At the r2SCAN+D4 level, orthorhombic rhodium oxyhydroxide (P212121) shows a total magnetic moment per atom of 0.00 μB/atom.